[r²SCAN] Cu2RuSc3 (P4/mmm): Sc 3d PDOS at E_F (states/eV/Sc atom) = 0.64, Ru 4d PDOS at E_F (states/eV/Ru atom) = 0.26, Cu 3d PDOS at E_F (states/eV/Cu atom) = 0.10